According to r²SCAN, Ge at the Σ17 (410)[001] symmetric tilt grain boundary in fcc Cu (substituting for Cu 1.1 Å from the boundary plane, one solute atom per 0.79 nm²) (remark: this method missed its lab check) has an energy change on moving the solute from a substitutional site in bulk Cu to the segregation site of -0.38 eV.